{"formula": "pyrochlore Y2Ti2O7", "sg": "Fd-3m", "case": "O 1s core level", "xc": "HSE06", "binding energy relative to the valence band maximum [eV]": 526.33}
{"formula": "Sc-Nb-Pt-Sn compound ScNbPt2Sn2", "sg": "Pmn21, #31", "case": "electron transport", "xc": "r2SCAN + SOC", "remark": "The undoped crystal's own electrons and holes change the coefficient by 10 μV/K or more up to 10¹⁸ per cm³ at 600 K and up to 10¹⁹ at 900 K, and the second set's often at heavier doping and lower temperature too. Those values hang on the gap, and on giving electrons and holes the same relaxation time. HSE06 gives these bands a gap of 0.88 eV", "thermoelectric power at 300 K and a carrier density of 1e+18 cm⁻³ [μV K⁻¹]": -531, "thermoelectric power at 300 K and a carrier density of 1e+19 cm⁻³ [μV K⁻¹]": -335, "thermoelectric power at 300 K and a carrier density of 1e+20 cm⁻³ [μV K⁻¹]": -157, "thermoelectric power at 300 K and a carrier density of 1e+21 cm⁻³ [μV K⁻¹]": -45}